We ran GGA-PBEsol on the lithium platinum oxide Li₂PtO₂ (Immm, #71) and found that its E_f is -1.35 eV per atom.

We ran r²SCAN+rVV10 on Li11Ta3O9F4 (Cm) and found that its E_f is -2.75 eV per atom.

When the molybdenum chromium phosphide MoCrP₂ (Imm2, #44) is calculated with r²SCAN, the E_f is -0.51 eV per atom.

We ran r²SCAN on sodium metathioantimonite (NaSbS₂) (R3̄m, #166) and found that its E_f is -0.74 eV per atom.

When NaTi₂O₂N (P3̄m1, #164) is calculated with r²SCAN, the E_f is -2.49 eV per atom.

When Li₃GaGeO₅ (Pna2₁, #33) is calculated with r²SCAN, the E_f is -2.17 eV per atom.

When La₃Ge₂BrCl₂ (C2/m, #12) (spin polarization neglected) is calculated with r²SCAN+rVV10, the E_f is -1.82 eV per atom.

When K₃Sb₄O₁₀(BO₃) (P1̄, #2) is calculated with r²SCAN, the E_f is -1.85 eV per atom.

When the sodium thallium oxide NaTlO (Pnma, #62) is calculated with r²SCAN+rVV10, the E_f is -1.10 eV per atom.

We ran r²SCAN+U on the strontium cobalt oxide SrCo₂O₄ (P2₁/m, #11) and found that its E_f is -1.83 eV per atom.

We ran r²SCAN on intermetallic LaY₂Ag₃ (P3̄m1, #164) and found that its E_f is -0.29 eV per atom.

We ran r²SCAN+rVV10 on AgHoTe2 (P-421m) and found that its E_f is -1.06 eV per atom.

When aluminum oxide hydroxide (AlO(OH)) (R3m, #160) is calculated with r²SCAN+D4, the E_f is -2.51 eV per atom. Experimentally, AlO(OH) (boehmite, Cmcm) has a formation enthalpy of -2.591 eV/atom (298 K).

When intermetallic Li₂IrPd (P6̄m2, #187) is calculated with r²SCAN, the E_f is -0.32 eV per atom.

We ran r²SCAN+rVV10 on W₂O₂Cl₃F (Cm, #8) and found that its E_f is -1.73 eV per atom.

We ran r²SCAN+rVV10 on CsSbSCl₂ (Cm, #8) and found that its E_f is -1.27 eV per atom.